film of TaNi2(110) (I4/mmm) on nickel antimonide (0001) (P6_3/mmc)
functional: r²SCAN+rVV10
shortest distance across: 2.33 Å
contact potential: 0.257 eV